DFT results

According to r2SCAN meta-GGA, Sc3SeTeS (space group C2/c) has a ΔH$_f$ of -1.70 eV per atom. According to AM05, the (11-20) surface of In2Ga2STe3 (space group R3m) (10.4 Å film) (remark: doubtful: it includes the strain energy of another functional's geometry) has a surface energy σ of 0.24 J/m2.